Computed values

compound  symmetry  case  theory  mean distance from Ag to its 12 nearest neighbours [Å]
AgPt  Pmmn  2 + 2 superlattice  PBEsol  2.821